DFT results

the gas-phase reaction NbF4(OtBu) → NbF4 + OtBu was studied in a collision-limit estimate on ωB97M-V//PBE0-D3(BJ) (remark: not checked against measurements), where its upper limit of log10 k∞ (k∞ in s⁻¹) at 200 °C equals -23.6, its upper limit of log10 k∞ (k∞ in s⁻¹) at 300 °C equals -16.1 and its upper limit of log10 k∞ (k∞ in s⁻¹) at 400 °C equals -10.8. The etch step (*CH2)(*O)2SiF + HF(g) + HF(g) → (*CH2)(*O)SiF2 + *OH + HF(g) (HF breaking the Si-O back bond, with a second HF as the proton's relay; CH2 in place of one of the site's O neighbours) on α-cristobalite SiO$_{2}$(101) surface with 4.9 single silanols/nm² (cell area 1.63 nm²) was studied in r2SCAN+rVV10 (remark: not checked against measurements), where its combined adsorption energy E$_{ads}$ of both molecules in the pre-reaction complex (negative if favourable) equals -1.40 eV, its ΔE$_{rxn}$ with reactants and products at infinite separation equals 0.09 eV, its energy of the separated products relative to the separated reactants for the best site found equals -0.43 eV and its final-state energy relative to the separated reactants (products still adsorbed) equals -0.47 eV. Within scalar-relativistic CCSD(T), the Nb–Lu pair (neutral atoms, isolated) (most stable electronic state found within the spin-unrestricted approach) (remark: less sure, as one determinant describes the pair poorly; unlike r2SCAN's) is found to have a difference between the numbers of majority- and minority-spin electrons at 1.8 Å of 2. gaseous RuS (name: ruthenium monosulfide) was studied in CCSD(T)//ωB97X-D3(BJ) (remark: not checked against measurements; a ground state's spin is unsure), where its adiabatic ionisation potential (AIP) equals 8.28 eV. the gas-phase dissociation Hf(OMe)4(NCMe)⁺ → Hf(OMe)4 + MeCN⁺ (NCMe: acetonitrile) was studied in ωB97M-V//ωB97X-D3(BJ) (remark: not checked against measurements), where its ΔE$_{diss}$(0 K) equals 4.26 eV. the reaction [WO$_{4}$]²⁻ + C$_{4}$H$_{6}$O$_{6}$ ⇌ [WO$_{2}$(C$_{4}$H$_{3}$O$_{6}$)(OH)(H$_{2}$O)]²⁻ in aqueous solution (ligand, in any protonation state: L-tartrate) was studied in ωB97M-V/C-PCM//B3LYP-D4 with no outer waters (remark: not checked against measurements, and ωB97M-V/SMD's mean absolute error on binding constants is 8.1 log units), where its common logarithm of the reaction equilibrium constant at 25 °C equals 18.1. Within harmonic transition-state theory on optB88-vdW//rev-vdW-DF2, the surface reaction CH$_{4}$_ads → CH$_{3}$_ads + H_ads on Mo(321) with 5.4 × 10¹⁴ cm⁻² of preadsorbed C (supercell area of 1.11 nm²) (remark: the same calculation in rev-vdW-DF2 missed its lab check on clean surfaces' barriers; the layer has a lower arrangement that the search missed; the surface itself rearranges; counts from the reactant's rearranged layer; any barrier to entering the layer is left out) is found to have a log10 of the reactive sticking probability at 300 °C, assuming no blocking by the layer of -0.9. Within PBEsol + spin-orbit coupling + Boltzmann transport, fluorite PtAl2(110) roughened by a half-monolayer strip of its own atoms between two straight steps (terraces ~11.8 Å wide, 99 Å² lateral cell) (remark: the same calculation in r2SCAN missed its lab check on pure metals) is found to have a non-specularity 1 − p of electron scattering (0 if specular) of 0.570, a ⟨Δρ·d⟩ per surface, average over current directions, thick film of 8.80 μΩ cm nm, a Δρ·d per surface (thick-film limit, current along [1$\bar{1}$0], parallel to the steps) of 6.20 μΩ cm nm and a per-surface coefficient of the 1/thickness term in thick-film resistivity along [001], across the steps of 11.41 μΩ cm nm. Within harmonic transition-state theory on r2SCAN+rVV10//rev-vdW-DF2, the reaction Hf(N(CH3)2)3(NH2)* → Hf(N(CH3)2)3* + NH2* on Hf/N-terminated HfN(100) (remark: the same calculation in rev-vdW-DF2 missed its lab check on barriers; the program warned about an electronic state) is found to have a log10 of the reverse rate coefficient in s⁻¹ per surface site at 300 °C, for unit coverages of the reacting species of 9.5. Within PBEsol, iron-doped HfO$_{2}$ in the polar Pca2_1 phase, Fe on 12.5% of cation sites with compensating V_O on 3.12% of O sites (zero stress, single Hf$_{28}$Fe$_{4}$O$_{62}$ SQS, single domain, axis 1 ∥ long axis, axis 3 ∥ P (fluorite reference)) (remark: not checked against measurements; the gap is narrow, which makes responses unsure) is found to have a C44 of 72 GPa, a C55 of 56 GPa and a C66 of 88 GPa. Within r2SCAN, GaN in the flat-layer P6_3/mmc-type hexagonal structure (planarity imposed), with Zn on 16.7% and Si on 16.7% of cation sites (zero stress, one Ga$_{32}$Zn$_{8}$Si$_{8}$N$_{48}$ special quasirandom structure (SQS)) (remark: not checked against measurements) is found to have an a lattice parameter of 3.274 angstrom and a c-axis lattice parameter of 4.690 angstrom. Within LAK on r2SCAN geometries, an In atom (bonded to 4 O and 1 H; to 5 O without the defect; 1.98 Å from the defect) at an O vacancy holding one H (charge +1; as H on metal; the missing O was bonded to 2 In, 1 Ga and 1 Zn; nearest metals Ga at 1.7 Å, In at 2.1 Å, In at 2.6 Å, Zn at 2.6 Å and Ga at 3.7 Å) in amorphous In-Ga-Zn-O (In:Ga:Zn = 1:3:2) (remark: such values missed their lab check, which had only other elements; a learned potential made the glass) is found to have a QCC C_Q for In-115 of -327 MHz.